First-principles data

According to LDA, RuSi in Fm-3m (remark: doubtful: it includes the strain energy of another functional's geometry) has a relative total energy (P213 phase taken as zero) of 697.8 meV atom⁻¹.